Simulation summary

Task: estimate the mBJ result for Pb2ZrSnO6 (Pm).
Answer: hole effective mass mh* harmonically averaged over directions 0.989 m₀

Q: What does r2SCAN meta-GGA give for MgZn3Se4 (P-43m)?
A: The hole effective mass mh* harmonically averaged over directions is 0.341 m₀, the GH is 26.06 GPa, the aggregate Young's modulus Y (VRH) is 68.43 GPa, the second-order elastic constant C11 is 82.45 GPa and the second-order elastic constant C12 is 50.30 GPa.

Q: What does PET-MAD-S 1.6 (machine-learned potential) give for K2InGaTe4 (C2) (remark: doubtful: the cells may differ in a second way, such as a distortion that only some of them made, so their differences needn't come from the stated change)?
A: The total energy minus that of the I-4 configuration in which 100% of pairs are unlike is -7.839 meV/atom.

Q: What does GGA-PBEsol give for Mo3Pt12Al (P4/mmm)?
A: The cell volume per atom is 15.0 A^3/atom.

Q: What does SOGGA give for Sn6Ge5Si5 (P3m1) (+1% biaxial strain in the (0001) plane)?
A: The cell volume per atom is 26.1 A^3/atom.

Task: estimate the PBEsol+D3 result for C3H20N4O10 (Fmm2) (pressure: 4 GPa) (remark: doubtful).
Answer: hole effective mass mh* harmonically averaged over directions 5.091 m₀

Task: estimate the DFT-LDA result for PdAlSn (R3m).
Answer: near-Fermi-level density of states (DOS, window half-width ≈ 0.2 eV) 0.408 states/eV per atom and ⟨vF⟩ 7.069 10⁵ m/s

Q: What does DD-r²SCANH give for Ag3AuHg2O8 (P-1)?
A: The calculated energy band gap is 1.63 eV.

Q: What does GGA-PBEsol give for ScAl6BN8 (P3m1)?
A: The θD from the mean sound velocity is 541.0 K.

Q: What does PBEsol+DMFT give for LaMn2SiGeC (P4mm)?
A: The long-time d-shell moment in the paramagnet (maximum over sites) is 1.790 μB, the highest instantaneous on-site magnetic moment of the d electrons is 2.566 μB and the effective mass enhancement is 3.642.

Q: What does PET-OMat-S (machine-learned potential) give for Ca2InBi5 (I4/mmm)?
A: The second-order elastic constant C44 is 13.05 GPa, the Poisson's ratio from the Hill-averaged bulk and shear moduli is 0.414, the polycrystalline longitudinal elastic wave velocity vl is 2.404 km s⁻¹, the transverse sound velocity vt of the polycrystalline aggregate is 0.922 km s⁻¹ and the θD from the mean sound velocity is 99.41 K.

Q: What does r2SCAN meta-GGA give for CuSbF6 (Fm-3m)?
A: The largest single-site spin moment (m_max) is 0.122 μB.